| formula | symmetry | system | method | remark | result | experiment |
|---|---|---|---|---|---|---|
| Na2HgSnSe4 | I-4 | (100) surface, 16.8 Å film | HSE | - | ionisation energy 6.22 eV | - |
| tetragonal GaP | P4_2/mnm, #136 | (001) slab, 7.7 Å thin film | r²SCAN | - | electron affinity χ 3.98 eV | GaP (zincblende, F-43m): electron affinity = 3.65 eV (300 K) |
| tetragonal NbNi14Zn | P4/mmm, #123 | Co_Ni (site 4 of 5), 1 out of 28 | SevenNet-0 (machine-learned potential) | - | substitution energy E_sub 0.42 eV | - |
| tetragonal Ti2C | I4_1/amd, #141 | Na_Ti, 1 out of 16 | r²SCAN | - | average DOS within approximately ±0.4 eV of the Fermi level 0.584 states/eV per atom | - |
| monoclinic Ga6As5Sb | Pm, #6 | In_Ga (site 2 of 6), 1 out of 24 | GGA-PBEsol | - | substitution energy E_sub 0.31 eV | - |
| trigonal PdAuNiSn2 | P3m1, #156 | (11-20) slab, 6.5 Å thin film | HSE | doubtful | average DOS within approximately ±0.2 eV of the Fermi level 0.309 states/eV per atom | - |
| ZrS | P4/nmm | - | MS1 | - | average DOS within approximately ±0.2 eV of the Fermi level 0.608 states/eV per atom; avg. Fermi velocity v_F 5.219 10⁵ m/s | - |
| orthorhombic LaInO3 | Pnma | Y substituting for La, 1 in 8 | AM05 | doubtful: it includes the strain energy of another functional's geometry | substitution energy E_sub 0.02 eV | - |